Simulation summary

- glassy InGaZnO4, O atom (bonded to 3 In; 3.44 Å from the defect) at an O vacancy (charge 0; the missing O was bonded to 3 In and 1 Zn; nearest metals Zn at 1.6 Å, In at 1.6 Å, In at 2.3 Å, In at 2.5 Å and Ga at 3.6 Å): r²SCAN (remark: such values missed their lab check; a learned potential made the glass) ¹⁷O quadrupole coupling C_Q (eQV_zz/h) 4.67 MHz, quadrupolar asymmetry parameter ηQ 0.55